First-principles data

1. CAl4Cl6O (R3m): rVV10 (remark: doubtful) harmonic mean of the directional hole effective masses 1.581 m0
2. Hg5S2Se2Te (C2/m): r2SCAN+SOC (remark: doubtful: it includes the strain energy of another functional's geometry) E_f -0.11 eV per atom
3. In4Pd6SnPb (C2/m): rev-vdW-DF2 average DOS within approximately ±0.4 eV of the Fermi level 0.327 states/eV per atom
4. FeCdGa5 (Ama2): optPBE-vdW E_f 0.04 eV per atom